First-principles data

crystal & system & functional & remark & result \\
\hline
IGZO (InGaZnO$_4$) & O PKA, layered, Ga/Zn-ordered structure, axes b < a < c, bonded to 1 Ga and 3 In, 182-atom cell at 0 K, kicked along [-1 0.76 0.51], 20° from pointing at a bonded neighbour, on a line that passes 0.8 Å from the In atom 2.1 Å ahead, one trajectory after a recoil of 29.7 eV & r2SCAN molecular dynamics & may be off, as a trajectory didn't conserve energy well & E$_{kin}$ of the PKA at 27.4 fs 9.51 eV; E$_{kin}$ of the PKA at 42.07 fs 6.11 eV; E$_{kin}$ of the PKA at 61.7 fs 0.56 eV; E$_{kin}$ of the PKA at 93.06 fs 0.19 eV; E$_{kin}$ of the PKA at 141.47 fs 0.22 eV; E$_{kin}$ of the PKA at 207.82 fs 0.21 eV \\
aluminium fluoride (AlF$_3$) & F PKA, α-AlF$_3$ structure, PKA bonded to 2 Al, 176-atom cell, T = 0 K, PKA direction [0.76 0.24 -1 0.91], 28° off the closest bond direction, path passing 0.7 Å from the F atom 5.0 Å downstream, one run with E$_{PKA}$ = 46.9 eV & r2SCAN molecular dynamics & - & E$_{kin}$ of the PKA at 30.23 fs 4.85 eV; E$_{kin}$ of the PKA at 45.3 fs 1.84 eV; E$_{kin}$ of the PKA at 68.39 fs 0.07 eV; E$_{kin}$ of the PKA at 101.51 fs 0.62 eV; E$_{kin}$ of the PKA at 152.03 fs 0.03 eV; E$_{kin}$ of the PKA at 228.01 fs 0.22 eV \\